Computed values

Task: estimate the HSE12 result for MgCdVO<sub>4</sub> (Cm) (remark: doubtful: the cell and its end members may not have kept one structure).
Answer: Mg<sub>2</sub>VO<sub>4</sub>–Cd<sub>2</sub>VO<sub>4</sub> mixing energy (C2/m endmembers as reference) 14.21 meV per atom